First-principles data

Calculations on orthorhombic HfZr3S8 in Amm2 with GGA-PBEsol yield a formation energy of -1.39 eV per atom.